ScPd, (110)-oriented film, thickness ~9 Å, Hf replacing the outermost Sc atoms; DFT (PBEsol); calculated energy band gap 0.00 eV
Mn2CoNi9 (space group P4/mmm), Mo substituting for Mn, 1 in 8; r2SCAN meta-GGA; unit-cell parameter a 3.529 Å; c-axis length 10.65 Å; average bond length at the dopant site (12 nearest neighbors) 2.518 Å; relative change in mean atomic volume 0.618 %
Ni5Al (space group P-62m, no. 189), (10-10) facet, 3.7 Å thick; DFT-LDA; workfunction 4.34 eV
YbCuAl2 (space group C2/m, no. 12), neutral V_{Cu} center (site 2 of 2), supercell size: 36 atoms; r2SCAN meta-GGA; electronic density of states near the Fermi level (within about 0.4 eV) 0.383 states/eV per atom